Simulation summary

## O vacancy with 2 Al in place of Hf and Zr beside it near the interface of orthorhombic Hf0.5Zr0.5O2(100) on amorphous SiO2, depth into orthorhombic Hf₀.₅Zr₀.₅O₂ from interface 1: 0.3 Å
TASK results
remark: one site in one model; shallow levels aren't counted
stable charge with the Fermi level at the VBM of orthorhombic Hf0.5Zr0.5O2: 2 e
stable charge with the Fermi level at the CBM of orthorhombic Hf0.5Zr0.5O2: -2 e